Simulation summary

[r2SCAN on r2SCAN+rVV10 geometries] (0001) face of beta-Si3N4 bearing 6.0 NH2 and 6.0 NH species per square nanometre, surface N atom (bonded to H and Si, and to Hf of the adsorbate; accepting an H bond from N; 0.1 Å above the adsorbate-free surface's top heavy atom) beside the adsorbed product of the step N-Hf(NEtMe)3* + NH3 → N-Hf(NH2)(NEtMe)2* + HNEtMe (earlier: Hf(NEtMe)4 binds at N-H and loses NEtMe as HNEtMe), coverage 0.67 per nm² (remark: the product may have lower forms): N Bader charge (ground state) = -1.80 e, final-state partial charge on N from Bader analysis, including the charge of the core hole = -1.47 e